Calculated properties

Al2Cu4HfZr in P-6m2, #187
functional: r²SCAN
mean Hf Bader volume: 14.3 Å3
mean Zr Bader volume: 14.3 Å3
mean Cu Bader volume: 17.9 Å3
mean Al Bader volume: 10.2 Å3

K2WO4 in C2/m
functional: r²SCAN
mean K Bader volume: 19.8 Å3
mean W Bader volume: 12.1 Å3
mean O Bader volume: 19.0 Å3

Fe2WO6 in Pbcn
functional: r²SCAN+U
mean Fe Bader volume: 7.6 Å3
mean W Bader volume: 8.5 Å3
mean O Bader volume: 11.9 Å3

HoRb2Se4Sm in P2/m, #10
functional: r²SCAN+rVV10
mean Rb Bader volume: 28.1 Å3
mean Sm Bader volume: 18.7 Å3
mean Ho Bader volume: 16.3 Å3
mean Se Bader volume: 38.2 Å3

Zr2Mn2C3 in C2/m
functional: r²SCAN
mean Zr Bader volume: 12.6 Å3
mean Mn Bader volume: 11.8 Å3
mean C Bader volume: 12.4 Å3

Ag2NSSr6 in P2_1/c, #14
functional: r²SCAN+rVV10
mean Sr Bader volume: 23.4 Å3
mean Ag Bader volume: 56.6 Å3
mean N Bader volume: 22.7 Å3
mean S Bader volume: 34.9 Å3

Hf4MoZn3 in P4/mmm, #123
functional: r²SCAN
mean Hf Bader volume: 16.2 Å3
mean Mo Bader volume: 21.6 Å3
mean Zn Bader volume: 19.1 Å3

type-I clathrate elemental tin
functional: r²SCAN
mean Sn Bader volume: 35.7 Å3

Br6GeTlY in P312, #149
functional: r²SCAN+rVV10
mean Tl Bader volume: 32.8 Å3
mean Y Bader volume: 14.8 Å3
mean Ge Bader volume: 17.5 Å3
mean Br Bader volume: 40.1 Å3

La2PdRh in P2_1/m, #11
functional: r²SCAN
mean La Bader volume: 22.8 Å3
mean Rh Bader volume: 26.6 Å3
mean Pd Bader volume: 26.5 Å3

Yb4OCl6 in P63mc
functional: r²SCAN
mean Yb Bader volume: 16.0 Å3
mean O Bader volume: 13.8 Å3
mean Cl Bader volume: 27.2 Å3

Ag2P2Sr in I4/mmm, #139
functional: r²SCAN
mean Sr Bader volume: 18.3 Å3
mean Ag Bader volume: 19.3 Å3
mean P Bader volume: 21.9 Å3

Mo3TaV in Cmcm, #63
functional: r²SCAN
mean Ta Bader volume: 15.3 Å3
mean V Bader volume: 11.1 Å3
mean Mo Bader volume: 17.1 Å3

NaAg2TaS4 in I-42m
functional: r²SCAN+rVV10
mean Na Bader volume: 10.3 Å3
mean Ag Bader volume: 22.5 Å3
mean Ta Bader volume: 14.8 Å3
mean S Bader volume: 30.8 Å3

PdTe2Zr in P2_1/c, #14
functional: r²SCAN+rVV10
mean Pd Bader volume: 19.6 Å3
mean Zr Bader volume: 14.6 Å3
mean Te Bader volume: 36.9 Å3

Cu2Ga2Ni5 in C2/m, #12
functional: r²SCAN
mean Ni Bader volume: 11.2 Å3
mean Cu Bader volume: 11.3 Å3
mean Ga Bader volume: 11.7 Å3

InK9Se7 in P2_1/c, #14
functional: r²SCAN+rVV10
mean K Bader volume: 23.0 Å3
mean In Bader volume: 20.0 Å3
mean Se Bader volume: 46.0 Å3

Sr2PdSi3 in P6/mmm
functional: r²SCAN
mean Sr Bader volume: 19.1 Å3
mean Pd Bader volume: 26.8 Å3
mean Si Bader volume: 24.5 Å3

Ag3AlLa2Zn4 in P-4m2, #115
functional: r²SCAN
mean La Bader volume: 23.6 Å3
mean Ag Bader volume: 23.3 Å3
mean Zn Bader volume: 18.6 Å3
mean Al Bader volume: 16.1 Å3

BaSrBiMgO6 in F-43m
functional: r²SCAN
mean Ba Bader volume: 21.9 Å3
mean Sr Bader volume: 17.6 Å3
mean Bi Bader volume: 11.6 Å3
mean Mg Bader volume: 4.5 Å3
mean O Bader volume: 14.2 Å3

AgZr2 in I4/mmm, #139
functional: r²SCAN
mean Zr Bader volume: 19.1 Å3
mean Ag Bader volume: 24.2 Å3

Sr2AgIn8 in P4/mmm
functional: r²SCAN
mean Sr Bader volume: 19.2 Å3
mean Ag Bader volume: 22.4 Å3
mean In Bader volume: 29.5 Å3

Ag2Br6Cu in P2_1/c, #14
functional: r²SCAN+U+rVV10
mean Ag Bader volume: 19.4 Å3
mean Cu Bader volume: 12.3 Å3
mean Br Bader volume: 31.3 Å3

Ta3Nb4Co6 in R-3m
functional: r²SCAN
mean Ta Bader volume: 15.5 Å3
mean Nb Bader volume: 14.9 Å3
mean Co Bader volume: 13.3 Å3

ordered Ta0.75Nb0.25Mn2 in P3m1, #156
functional: r²SCAN
mean Ta Bader volume: 16.7 Å3
mean Nb Bader volume: 15.7 Å3
mean Mn Bader volume: 13.3 Å3

Cu2Hf3Zn4 in C2/m, #12
functional: r²SCAN
mean Hf Bader volume: 15.1 Å3
mean Cu Bader volume: 16.5 Å3
mean Zn Bader volume: 16.5 Å3

MnCrTe3 in R-3
functional: r²SCAN+rVV10
mean Mn Bader volume: 13.1 Å3
mean Cr Bader volume: 12.5 Å3
mean Te Bader volume: 34.4 Å3

Ca2GaPt7Si3 in I-4m2, #119
functional: r²SCAN
mean Ca Bader volume: 12.3 Å3
mean Pt Bader volume: 22.1 Å3
mean Ga Bader volume: 11.3 Å3
mean Si Bader volume: 10.7 Å3

CuIn5LaNi in Imm2, #44
functional: r²SCAN
mean La Bader volume: 25.5 Å3
mean Ni Bader volume: 17.0 Å3
mean Cu Bader volume: 17.5 Å3
mean In Bader volume: 22.9 Å3

Cu2Ge2LaMg in P-3m1, #164
functional: r²SCAN
mean La Bader volume: 22.8 Å3
mean Mg Bader volume: 5.7 Å3
mean Cu Bader volume: 17.2 Å3
mean Ge Bader volume: 23.9 Å3

CmPdCuSi2 in I-4m2, #119
functional: r²SCAN
average QTAIM atomic volume of Cm: 19.2 Å3
mean Pd Bader volume: 18.7 Å3
mean Cu Bader volume: 13.5 Å3
mean Si Bader volume: 16.0 Å3

BrF3 in Cmc21
functional: r²SCAN+rVV10
mean Br Bader volume: 17.7 Å3
mean F Bader volume: 14.0 Å3